DFT results

According to PBE0, Co substituting for Mg in MgO (Fm-3m) (1 in 27) has a calculated HOMO-LUMO energy gap ΔE_HL of 4.391 eV, a total spin magnetic moment of the cell of 3 Bohr magnetons and a highest spin magnetic moment among all atomic sites of 2.686 Bohr magnetons.
At the r2SCAN+SOC level, a LaYInGa(110) slab (P4mm, no. 99) (7.8 Å thin film) shows a surface energy γ of 1.0 J m⁻².
According to rVV10, the neutral point defect Brᵢ in AcBr₂I (Cmcm, no. 63) (supercell of 24 atoms) has a calculated widest gap in the density of states around E_F of 1.476 eV and a calculated HOMO-LUMO energy gap ΔE_HL of 0.000 eV.
According to r2SCAN+D3(BJ)-ATM, a sheet of Sn₂O₃ has a CBM depth below vacuum of 3.2 eV.
According to DFT-PBEsol, a (110) film of VCoAs (thickness: approx. 8 Å, indexing: ordered cell, substitution: Fe for outermost Co) has an average nearest-neighbor distance ⟨d_NN⟩ of 2.260 Å, a vertical distance between the top and bottom atoms of 6.070 Å and a nearest-neighbour separation between a substitutional atom and the host film of 2.115 Å.
According to rMS-RPBEl, Sc₅Al₃ (I4/mmm, no. 139) (remark: doubtful: it includes the strain energy of another functional's geometry) has a heat of formation of -0.3 eV/atom.
According to PBEsol+U+D3, a Sr₂CuO₂Br(112̄0) slab (R3̄m, no. 166) (8.0 Å thin film) (remark: doubtful: it includes the strain energy of another functional's geometry) has a surface energy γ of 0.9 J m⁻².
At the DFT-HSE06 level, a neutral O interstitial in Pt3Ni5GeSi3 (Pm) (24-atom cell, from the pure elements) (remark: doubtful: it includes the strain energy of another functional's geometry) shows a formation enthalpy of 1.4 eV.